Computed values

Al0.6Hf0.28Si0.12O1.03N0.44 glass / r2SCAN+rVV10 (remark: a learned potential made the glass; this method failed its lab check; its conductivities tend to be low) / Allen-Feldman thermal conductivity (600 K): 1.17 W/(m K)